First-principles data

compound, symmetry, method, site-resolved spin magnetic moment of Ce [μ_B], expt.
cubic Al2Ce, "Fd-3m, no. 227", revPBE, 0.78, "ordered moment = 0.63 μB (for Ce, site-averaged ordered moment)"